Computed values

Q: What does DD-r2SCANH+SOC give for tetragonal ordered ZnS0.75Se0.25 (space group P-4m2, #115)?
A: The theoretical band gap is 3.46 eV.

Q: What does HSE06 give for monoclinic K3RbGe2As4 (space group Cm, #8) (-2% uniaxial strain along [100])?
A: The theoretical band gap is 1.62 eV.

Q: What does SOGGA11 give for cubic IrAsTe (space group P213, #198)?
A: The theoretical band gap is 0.56 eV.

Q: What does QSGW give for hexagonal LiSrAs (space group P63/mmc, #194)?
A: The theoretical band gap is 2.39 eV.

Task: estimate the PBEsol result for orthorhombic TaNbAsSb (space group Imm2, #44).
Answer: theoretical band gap 0.00 eV

Task: estimate the HSE06 result for rhombohedral CaSb2SnO6 (space group R3, #146) (+1.5% shear strain between [1-100] and [0001]) (remark: doubtful: the k-points may have missed a band edge, or a crossing of bands).
Answer: theoretical band gap 4.34 eV

Q: What does HSE06 give for CuPN2 (space group I-42d) (-2.4% biaxial strain in the (110) plane, other dimensions held)?
A: The theoretical band gap is 3.20 eV.

Task: estimate the r2SCAN result for trigonal TiHfV2N4 (space group P3m1, #156).
Answer: theoretical band gap 0.00 eV

Q: What does HSE06 give for orthorhombic MnAlSn (space group Pnma, #62) (+1.6% biaxial strain in the (001) plane)?
A: The theoretical band gap is 1.74 eV.

Q: What does PBEsol give for tetragonal TiNbCuAl5 (space group P4/mmm, #123)?
A: The theoretical band gap is 0.00 eV.

Task: estimate the DD-RSH-CAM result for hexagonal boron triiodide (BI3) (space group P63/m, #176) (at 6 GPa).
Answer: theoretical band gap 3.27 eV

Q: What does r2SCAN give for tetragonal Rb2Ca2SbBi (space group P4mm, #99) (+1.5% uniaxial strain along [100])?
A: The theoretical band gap is 1.68 eV.